First-principles data

| Compound | System | Theory | Remark | Result |
|---|---|---|---|---|
| cubic diamond (C) | sulfur at a substitutional site neighboring sulfur at a substitutional site, C_2h-symmetric defect with net charge +1 | HSE06 at r2SCAN's lattice | - | average S–C distance over 3 neighbors for the second of the defect's two S atoms 1.705 angstrom; average distance between one of the two defect S atoms and 3 neighboring C atoms 1.705 angstrom |
| 4H-SiC | interstitial hydrogen atom neighboring the carbon vacancy, at the h site of C, total magnetic moment 1 μ_B for q = +2 and 0 μ_B for q = +1, metastable configuration for q = +1 | HISS | one charge is never the lowest (negative U); such values missed their lab check | emission FWHM at 0 K for electron capture in charge state +2 0.40 eV |